Simulation summary

When Sr2NiCuSb2 (No. 187) is calculated with DFT-HSE06, the volume is 25.8 Å³ per atom.